{"compound": "isolated Co adatom on Ru(0001) whose top layer contains Zr at a fraction of 1/4", "method": "r2SCAN+rVV10", "remark": "the added element's arrangement is assumed", "adatom–Ru bond length (shortest) at the most stable site [angstrom]": 2.41, "vertical adatom height in the most favourable adsorption site, referenced to the clean surface's outermost atom [angstrom]": 1.35, "Bader charge at the most stable site [e]": -0.01, "magnitude of the Hirshfeld atomic spin population N↑ − N↓ of the adatom at the minimum-energy site [Bohr magnetons]": 2.26}